## rhombohedral TiHf2S3Se3 in R3, No. 146
MACE-MPA-0 (machine-learned potential) results
remark: doubtful: it includes the strain energy of another functional's geometry
ΔE_f: -1.37 eV per atom

## trigonal Cd5HgSe4Te2 in P3m1, No. 156
PET-OMat-S+D3(BJ) (machine-learned potential) results
ΔE_f: -0.40 eV per atom

## MoTa3Co7Cu in P3m1
PET-OMat-S (machine-learned potential) results
ΔE_f: -0.12 eV per atom

## tetragonal Cu3NS4 in I-42m, No. 121
r²SCAN+D3(BJ) results
ΔE_f: 0.12 eV per atom

## trigonal NaCrTe2 in P-3m1, No. 164
GGA-PBEsol results
ΔE_f: -0.46 eV per atom

## LaTaSbO6 in P312
vdW-DF-cx results
ΔE_f: -2.69 eV per atom

## hexagonal Ni4ZnGaN2 in P-6m2, No. 187
GGA-PBEsol results
ΔE_f: 0.09 eV per atom

## Sc2InAlN4 in P4mm
LDA results
remark: doubtful: it includes the strain energy of another functional's geometry
ΔE_f: -1.42 eV per atom

## trigonal ordered Hf1.5Ti0.5CSe in P-3m1, No. 164
SevenNet-l3i5 (machine-learned potential) results
ΔE_f: -1.15 eV per atom

## tetragonal Sr2RhFeGe2 in P-4m2, No. 115
r²SCAN results
remark: doubtful: it includes the strain energy of another functional's geometry
ΔE_f: -0.40 eV per atom

## tetragonal Ag4Hg5Al in P4/mmm, No. 123
MACE-MPA-0 (machine-learned potential) results
ΔE_f: 0.09 eV per atom

## monoclinic Ba4PtNi in C2/m, No. 12
r²SCAN+rVV10 results
ΔE_f: -0.27 eV per atom

## tetragonal ordered Zn0.25Cd0.75S in I-42m, No. 121
HSE results
ΔE_f: -0.79 eV per atom

## monoclinic ordered Cs0.5K0.5InO in Cm, No. 8
r²SCAN results
ΔE_f: -1.25 eV per atom

## orthorhombic ZrNb3FeN5 in Imm2, No. 44
WC results
remark: doubtful: it includes the strain energy of another functional's geometry
ΔE_f: -1.29 eV per atom

## monoclinic Ba2Au6AlTl5 in Pm, No. 6
OFR2 results
remark: doubtful: it includes the strain energy of another functional's geometry
ΔE_f: -0.39 eV per atom

## orthorhombic PdCu4 in Immm, No. 71
r²SCAN results
ΔE_f: -0.06 eV per atom

## tetragonal CoAu7Si2 in I4/mmm, No. 139
LDA results
remark: doubtful: it includes the strain energy of another functional's geometry
ΔE_f: 0.12 eV per atom

## triclinic C6H3I2NO3 in P-1, No. 2
GGA-PBEsol results
remark: doubtful: it includes the strain energy of another functional's geometry
ΔE_f: -0.15 eV per atom

## tetragonal Pb4SnSeTe4 in I4/mmm, No. 139
SevenNet-l3i5 (machine-learned potential) results
ΔE_f: -0.40 eV per atom

## tetragonal TiNi2Pt in P4/mmm, No. 123
GGA-PBEsol results
ΔE_f: -0.68 eV per atom

## tetragonal Nb5CoZn4 in P4/mmm, No. 123
r²SCAN results
ΔE_f: -0.09 eV per atom

## monoclinic InCuO in P2_1/m, No. 11
r²SCAN results
ΔE_f: -0.54 eV per atom

## monoclinic TaNi2Mo8 in C2/m, No. 12
r²SCAN results
ΔE_f: 0.13 eV per atom

## cubic Cs2NaCoC6N6 in Fm-3m, No. 225
HSE results
ΔE_f: -0.21 eV per atom

## hexagonal V3Se2Te4 in P-6m2, No. 187
HSE results
remark: doubtful: it includes the strain energy of another functional's geometry
ΔE_f: -0.58 eV per atom

## orthorhombic V3GaN in Cmcm, No. 63
HSE results
ΔE_f: -0.76 eV per atom

## Sc2SbO2 in I4/mmm
HSE results
remark: doubtful: it includes the strain energy of another functional's geometry
ΔE_f: -2.76 eV per atom

## rhombohedral Pt3Ag5 in R-3m, No. 166
LDA results
ΔE_f: -0.03 eV per atom

## tetragonal ZrPt2Si2 in I4/mmm, No. 139
LDA results
ΔE_f: -0.87 eV per atom

## orthorhombic La2Ni2Ag in Cmmm, No. 65
MACE-MPA-0 (machine-learned potential) results
ΔE_f: -0.37 eV per atom

## orthorhombic K4AuI2Cl in Imma, No. 74
r²SCAN results
ΔE_f: -1.51 eV per atom